First-principles data

When an O atom (bonded to 1 In, 1 Ga and 1 Zn at 1.86 to 2.11 Å) in amorphous InGaZnO4 of low density (5.24 g/cm³) (defect-free, quenched sample 1) is calculated with r2SCAN with semicore states (remark: such values missed their lab check; a learned potential made the glass), the ¹⁷O C_Q is 4.76 MHz.